PET-MAD-S 1.6 (machine-learned potential) predicts that PtAuSn4 (space group P4/mmm) has a bulk modulus of 78 GPa.